DFT results

With r²SCAN, we obtain for the recoil ejection of O from the surface of m-ZrO2(001) (bare, reconstructed) (outermost O atom with 2 O-Zr bonds to the surface, recoil along the outward surface normal, 1.07 nm² cell, 0 K) a mean length of its O-Zr bonds to the surface before the kick of 1.96 angstrom, a net Bader charge of the kicked oxygen atom prior to recoil of -1.21 e and an average Bader charge on the bonded Zr neighbours prior to recoil of 2.58 e.